W3Se3S2Te (Cm), +4.5% shear strain between [100] and [010]
functional: HSE06+D3
computed band gap Eg: 1.37 eV

orthorhombic La₂LiAuIn₄ intermetallic (Amm2, #38)
functional: DFT (LDA)
computed band gap Eg: 0.00 eV

Y3IrAl3SnGe (P-6), +0.75% uniaxial strain along [11-20]
functional: HISS
computed band gap Eg: 0.00 eV

orthorhombic CAuClSe (Cmcm, #63), -1.5% isotropic strain within the (010) plane
functional: r2SCAN0
computed band gap Eg: 3.79 eV

orthorhombic TiNb intermetallic (Pmm2, #25)
functional: hybrid DFT (HSE06)
remark: doubtful: it relaxed to a cell whose proportions differ from the given one's by over 8%
computed band gap Eg: 0.00 eV

orthorhombic WCo₅ intermetallic (Cmmm, #65), +2.4% isotropic strain within the (001) plane
functional: v2-sregTM
computed band gap Eg: 0.00 eV

InGa5AsSb5 (P3m1), +2.4% uniaxial strain along [0001], other dimensions held
functional: PBEsol0
computed band gap Eg: 0.93 eV

orthorhombic La₃Pd₄Zn₄ intermetallic (Immm, #71)
functional: optB88-vdW
computed band gap Eg: 0.00 eV